Calculated properties

- the gas-phase dissociative ionization e⁻ + FeF2(CO)2 → FeF2(CO)⁺ + CO + 2 e⁻: CCSD(T)//ωB97X-D3(BJ) (remark: not checked against measurements) thermodynamic threshold (T = 0 K) 10.19 eV
- transition state for N diffusion into the ferromagnetic Co(0001) surface, Γ_N = 10.5 nm⁻² (5 atoms per cell), only the most weakly bound adatom displaced, between the most stable site 0–2.15 Å deep and the most stable site 2.15–4.3 Å deep: rev-vdW-DF2 N z-coordinate relative to the top atoms of the clean slab (positive towards vacuum) -1.90 Å, N–Co nearest-neighbour distance 1.71 Å, r(N···N) to the closest other N in the layer 3.27 Å, atoms-in-molecules (AIM) charge of nitrogen -0.92 e, magnetic moment change of the slab -11.5 μB
- Nb₂N (P3̄1m), vacancy-mediated Cr diffusion, Nb-substitutional, in a pair with V_Nb, rich limits at Δμ_i = 0 or zero vacancy formation energy, whichever is reached first, without other compounds: optB86b-vdW on r2SCAN geometries (remark: the same calculation in r2SCAN missed its lab check; diffusion in real samples may be far faster) diffusion activation energy at the equilibrium vacancy concentration under Nb-rich conditions 5.76 eV, diffusion activation energy at the equilibrium vacancy concentration under N-rich conditions 4.19 eV
- NH₂NH* dissociation into NH₂* and NH* on Pt(111): r2SCAN+rVV10//rev-vdW-DF2 (remark: not checked against measurements) reaction energy with each species adsorbed separately -0.89 eV
- reaction MoOF4(g) + 5/3 CH3CH(CH3)OH(g) → Mo(s) + 3/2 CH3C(CH3)O(g) + 1/2 CO2(g) + 1/6 H2O(g) + 4 HF(g): ωB97M-V with measured sublimation enthalpies (remark: this method missed its lab check) heat of reaction at 298 K (ΔH) 1.03 eV
- TiAl₃ (I4/mmm), vacancy-mediated Sc diffusion, on the Al sublattice, in a pair with one Al vacancy: PBEsol on r2SCAN geometries (remark: the same calculation in r2SCAN missed its lab check; an upper bound) Q at fixed vacancy concentration 0.94 eV
- GaAs, complex of a Ga antisite on the As site and a S dopant on an As site (Ga_As–S_As), charge +1, spin 1, about Cs symmetry, nucleus: As with 4 Ga at 2.45 to 2.49 Å, 3.94 Å from the atom with the most spin, mean of 2 alike: DD-PBE0 on HSE06 geometries (remark: the ground state is unsure; the isotropic part lacks core polarization) isotropic part of the ⁷⁵As hyperfine interaction 17.8 MHz, axial component T of the As-75 hyperfine tensor (A∥ = a_iso + 2T) 11.9 MHz
- Al(CH₂CHCH₂)(CH₃)₂* → Al(CH₃)₂* + CH₂CHCH₂* on Al-terminated NiAl(100): harmonic transition-state theory on r2SCAN+rVV10//rev-vdW-DF2 (remark: the same calculation in rev-vdW-DF2 missed its lab check on barriers; no saddle was found on the path; further bonds break past the saddle) log10 k_f(200 °C) in s⁻¹ 12.4, log10 k_f(300 °C) in s⁻¹ 12.7, log10 k_f(400 °C) in s⁻¹ 13.0, log10 of the reverse rate constant in s⁻¹ at 300 °C, per site at unit coverages 6.6, log10 of the probability of reaction per surface impingement from the gas at 300 °C 0.0
- SiH₂CH₃* scission to SiHCH₃* + H* on Si-terminated ZrSi₂ (021) (axis convention c < a < b): RPBE//rev-vdW-DF2 (remark: not checked against measurements) reaction energy with each species adsorbed separately -0.26 eV
- bare β-Si3N4(0001), F atom (in BF2; bonded to B, and to Si of the surface) of reacted BF3 (split into BF2 (on N and Si) and F (on Si)), coverage 0.67 per nm²: PBEsol ΔSCF on r2SCAN+rVV10 geometries (remark: its lab check passed, but had no case like this; the surface is metastable, as it has a lower form; other products may be lower) F 1s binding energy (referenced to the vacuum level of the adsorbate-free surface, calibrated to one measured line) 694.61 eV
- model 4 of the polar SiO₂/4H-SiC interfaces, regular C-C bond with added O (charge +2; 0.9 Å into the 4H-SiC from the interface at the Si face (0001) of 4H-SiC; nearest its centre are C at 1.1 Å, C at 1.1 Å and H at 1.7 Å) in a stack: PBEsol on HSE06 geometries (remark: atoms' shifts narrowly missed their lab check; one small model of the interface; atoms move off their sites; the passivant doesn't stay bonded at the defect; a bond of the stack has broken; the named bond stays whole, and another breaks) Si 2p ΔBE due to the defect (initial state, single atom, r = 3.6 Å from the defect centre) 0.89 eV, O 1s ΔBE due to the defect (initial state, single atom, r = 4.0 Å from the defect centre) 0.82 eV, C 1s ΔBE due to the defect (initial state, single atom, r = 4.0 Å from the defect centre) 0.87 eV, C 1s ΔBE due to the defect (initial state, single atom, r = 4.1 Å from the defect centre) 0.88 eV, C 1s ΔBE due to the defect (initial state, single atom, r = 4.3 Å from the defect centre) 0.62 eV, C 1s ΔBE due to the defect (initial state, single atom, r = 4.4 Å from the defect centre) 0.70 eV
- amorphous Ga2O3, Ga atom (bonded to 4 O; 3.87 Å from the defect) at interstitial H (charge -1; as H on metal; nearest metals Ga at 1.6 Å, Ga at 1.9 Å, Ga at 2.9 Å, Ga at 3.0 Å and Ga at 3.4 Å): r2SCAN (remark: not checked against measurements; a learned potential made the glass; usually not the lowest form at this charge; includes a lasting rearrangement of the glass; without the cell's charged background, about 0.2 eV higher per unit of positive charge; with the core hole its sign may differ) initial-state contribution to the Ga 1s binding energy shift from the average over Ga atoms in the defect-free film -0.03 eV, initial-state Ga 1s core-level shift (CLS) from the same atom's binding energy in the pristine structure -0.02 eV
- single Ge interstitial in amorphous SiO₂ containing one OH group for every six Si atoms, cell average, taking the minimum-energy configuration from each cell: r2SCAN (remark: not checked against measurements; the glass is a bond-switching model) transition level ε(2+/0) measured from the VBM 2.17 eV
- corundum (Al₂O₃), complex of a N dopant on an O site and a Zr dopant on an Al site (N_O–Zr_Al), charge -1, spin 1/2, about C1 symmetry, nucleus: Al with 6 O at 1.80 to 2.02 Å, 3.21 Å from the atom with the most spin: HSE06 (remark: the isotropic part lacks core polarization) a_iso(²⁷Al) 8.99 MHz, axial part b of the aluminum-27 hyperfine interaction (A∥ = A_iso + 2b) -0.70 MHz
- bixbyite In2O3 (Ia-3), Ge on In's site next to Zn on In's site, charge +1, spin 1/2, on the In site with 6 O at a mean 2.18 Å and the In site with 6 O at a mean 2.19 Å, about C1 symmetry, nucleus: In with 6 O at 2.16 to 2.26 Å, 2.26 Å from the atom with the most spin: DD-PBE0 on HSE06 geometries (remark: a lower, rearranged state exists; the isotropic part lacks core polarization) Fermi contact hyperfine parameter a of ¹¹⁵In -78.6 MHz, axial hyperfine parameter b for indium-115 (with A∥ = a + 2b) -1.23 MHz
- lone Zr ad-atom on Al(110): PBEsol (remark: the same calculation in r2SCAN+rVV10 missed its lab check on metal adatoms; the adatom is metastable, as it's lower once it enters or rearranges the surface) ΔE_ads from the free atom (negative = exothermic) -6.090 eV
- H₂O/Rh(100) adsorption system: RPBE//rev-vdW-DF2 (remark: the same calculation in rev-vdW-DF2 missed its lab check on binding energies) adsorption free energy in the harmonic approximation at 200 °C and 10 Pa 0.91 eV, adsorption free energy in the harmonic approximation at 300 °C and 10 Pa 1.11 eV, adsorption free energy in the harmonic approximation at 400 °C and 10 Pa 1.31 eV
- interstitial C defect in the near-interface region of an Al₂O₃/4H-SiC(0001) stack, 1.7 Å into amorphous Al₂O₃ from interface 2 (C face, (0001̄), of 4H-SiC), bonded to 1 Al + 2 O at charge 0 and to 2 Al + 1 O at charge -4: HSE06 (remark: one site in one model; its rebonding leaves an atom further out short of a bond; involves a charge that breaks a bond of the interface's own; the defect moves or rebonds away from this site) total spin magnetization in charge state -1 1 μB, distance from the C atom to its nearest bonded neighbor, O, in the -1 charge state 1.246 Å, q_IAO(C), charge state -1 0.32 e, max. Hirshfeld spin per atom (C, q = -1) 0.60 μB
- Ni2Si (Pnma), Br trapped at a vacancy of Si, Br next to 10 Ni, including the vacancy's formation, Br taken from HBr with release of H2, removed Si referred to the pure element: PBEsol on rescaled r2SCAN geometries (remark: not checked against measurements) solution energy without ZPE correction 4.73 eV, heat of solution with the ZPE correction calculated in r2SCAN 4.73 eV
- amorphous InGaZnO_x (In/Ga/Zn molar ratio 1/4/1), Ga atom (bonded to 4 O; 3.71 Å from the defect) at interstitial H (charge -1; as H on metal; nearest metals Ga at 1.7 Å, Zn at 1.8 Å, Ga at 2.8 Å, Ga at 3.0 Å and Ga at 3.1 Å): LAK on r2SCAN geometries (remark: such values missed their lab check; a learned potential made the glass; usually not the lowest form at this charge) ⁷¹Ga C_Q 12.8 MHz
- F-decorated V_N near the interface between Si₃N₄ and the polar Al₀.₂₅Ga₀.₇₅N surfaces, Al₀.₂₅Ga₀.₇₅N side of interface 1 with Si₃N₄ (Al₀.₂₅Ga₀.₇₅N(0001), metal polarity), distance 3.9 Å: r2SCAN (remark: one site in one model; the same calculation in HSE06 missed its lab check) E(+2/0) − E_V, with E_V of Al₀.₂₅Ga₀.₇₅N 2.07 eV
- ZnInGaO4 (R3m), Pt on Ga's site, ordered model, neutral, 1 unpaired electron, averaged over directions: HSE06 (partly with r2SCAN force constants) + T-matrix and Boltzmann transport (remark: the same calculation in r2SCAN missed its lab check; leaves out scattering by the defect's spin or reorientation; the real, disordered material conducts heat much less well) lattice heat conductivity for 1 × 10¹⁷ defects per cubic centimetre at 300 K 24.6 W m⁻¹ K⁻¹, lattice component of the thermal conductivity at 300 K with 1 × 10¹⁸ defects per cm³ 24.4 W m⁻¹ K⁻¹, phonon thermal conductivity at 300 K and a defect density of 1 × 10¹⁹ cm⁻³ 22.7 W m⁻¹ K⁻¹, lattice thermal conductivity at 300 K for a defect concentration of 1 × 10²⁰ cm⁻³ 16.8 W m⁻¹ K⁻¹, k_L (300 K, defect conc. 1e21 cm⁻³) 8.73 W m⁻¹ K⁻¹
- amorphous oxide of Ga and Zn in the atomic ratio 1:1, O atom (of a hydroxyl; neighbours Ga at 1.85 Å (which has 4 O), Zn at 1.97 Å (4 O); H at 0.984 Å; 0.98 Å from the defect) at interstitial H (charge +1; as a hydroxyl; nearest metals Ga at 2.4 Å, Zn at 2.5 Å, Ga at 2.6 Å, Zn at 3.1 Å and Zn at 3.1 Å): r2SCAN with a full core hole (remark: such values missed their lab check; a learned potential made the glass; includes a lasting rearrangement of the glass) chemical shift of the O K absorption edge onset vs. the same atom with the defect absent 1.14 eV, O K-edge NEXAFS centroid shift referenced to the same atom without the defect 0.94 eV
- gaseous InCl2(OtBu), name: (tert-butoxo)dichloroindium: G0W0@ωB97X-D3(BJ)//ωB97X-D3(BJ) (remark: not checked against measurements) ionization energy of occupied level 20, counted from the highest, degenerate levels grouped 26.3 eV, ionization energy of occupied level 21, counted from the highest, degenerate levels grouped 30.4 eV
- adsorbate-free monoclinic ZrO₂(001) surface, ordered monolayer of the alcohol C10H5F17O (R-OH → RO* + H*, R = 1H,1H,2H,2H-perfluorodecyl, H* on a surface anion): r2SCAN+rVV10 on rev-vdW-DF2 geometries (remark: not checked against measurements; the surface may rebuild to a lower form; a small difference, which magnifies errors; at one density or more, the reference surface relaxed to a lower form) reaction energy ΔE_r per molecule inserted into the monolayer (from 1.86 to 2.48 molecules/nm², negative if downhill) -3.0 eV
- Re atom occupying an Ru site in amorphous Ru₇₀Ta₃₀, avg. over sites: RPBE on r2SCAN geometries (remark: not checked against measurements; a learned potential made the glass; sites were chosen for an easy hop of the host's atom) binding energy to a neighboring Ru vacancy (positive = attractive) 0.00 eV, energy barrier for hopping into an adjacent Ru vacancy 0.46 eV
- NiCl₂ on the Si-terminated (111) surface of NiSi₂ precovered with 7.8 H/nm², surface cell area 1.15 nm²: r2SCAN+rVV10//rev-vdW-DF2 (remark: the same calculation in rev-vdW-DF2 missed its lab check on clean surfaces; the layer rearranges into a higher form than its reference, and a lower one may exist; it may split as it lands) adsorbate binding energy (negative = attractive) -1.86 eV, adsorption energy relative to that on the clean surface (positive = destabilized) 0.91 eV
- chlorinated m-HfO₂(1̄11) with 2.3 terminal Cl and 6.9 bridging Cl per nm², recoil ejection of HfCl from the surface, Hf at z_top − 2.16 Å (z_top = highest atom), HfCl kicked as one unit along the outward normal with its shared ligands, bonded to the surface via 4 Hf-O, 2 Hf-Cl and 2 Cl-Hf, A = 1.31 nm², T = 0 K, 22.87 eV recoil, single trajectory, fragment = kicked atoms + ligands that went with them − any that came off: r2SCAN molecular dynamics (remark: may be off, as the trajectory didn't conserve energy well) Δz_frag at t = 13.06 fs 0.58 Å, Δz_frag at t = 23.65 fs 1.03 Å, Δz_frag at t = 37.15 fs 1.55 Å, Δz_frag at t = 51.36 fs 2.06 Å, Δz_frag at t = 65.86 fs 2.53 Å, Δz_frag at t = 85.14 fs 3.03 Å
- precursor complex in the gas-phase ligand metathesis of GeH₃Cl with AlH₃ giving GeH₄ and AlH₂Cl, in the singlet electronic state: ωB97X-D3(BJ) r_Ge–Cl (bond cleaved in the reaction) 2.20 Å, Mayer bond order (MBO) of the Ge–Cl bond cleaved during the reaction 0.83, r_Al–H (bond cleaved in the reaction) 1.60 Å, Mayer bond order (MBO) of the Al–H bond cleaved during the reaction 0.91, r(Ge–H) for the bond made in the reaction 2.95 Å, MBO of the Ge–H bond that forms in the reaction 0.04
- wurtzite AlN (P63mc), Ga on Al's site next to Hf on Al's site, charge +1, atom: N with 2 Al at 1.90 Å, 1 Ga at 1.97 Å and 1 Hf at 2.04 Å, 2.0 Å from the defect: r2SCAN QTAIM atomic charge of N in the ground state -2.02 e, Δq_Bader(N) relative to the pristine bulk 0.39 e
- Si₂Ge≡Ge• centre near the SiO₂/relaxed Si₀.₇₅Ge₀.₂₅(001) interface, 1.4 Å into the Si0.75Ge0.25 from interface 1, total charge +1, reaction: Ge-H + H in a bond of the channel → bare Ge + H2: HISS + transition-state theory with a kT/h prefactor (remark: one path at one site in one model; the same calculation in HSE06 missed its lab check) log10 of the reverse-reaction rate per second with zero-point vibrational energy correction, 125 °C 2.2, log10 of the reverse-reaction rate per second with zero-point vibrational energy correction, 400 °C 6.8
- Hf₂Si₂O₅N₂ glass, one H2 molecule, at one cell's bottleneck, in a ring of 1 Hf, 5 Si, 4 N and 2 O atoms, centred 1.98 Å from the nearest atom of the undisturbed glass, closest contact H to O 2.15 Å: r2SCAN on r2SCAN+rVV10 geometries (remark: not checked against measurements; a learned potential made the glass) gas permeation barrier, taken as the maximum insertion energy along the easiest path through the glass with respect to the free gas 1.01 eV, activation energy for diffusion, from the most stable site to the top of the easiest path through the glass 0.90 eV